DFT results

## rhombohedral TcRbCl6 (space group R-3m, #166)
r²SCAN+rVV10 results
ωp: 0.92 eV
root mean square (RMS) electron velocity on the Fermi surface: 1.76 ×10⁵ m/s
resistivity–mean free path product (ρλ): 105 ×10⁻¹⁶ Ω m²
lowest Drude plasma frequency: 0.72 eV
ħω_p (max): 1.00 eV
electrical resistivity times electron mean free path (ρ·λ) for transport along the best axis: 89.8 ×10⁻¹⁶ Ω m²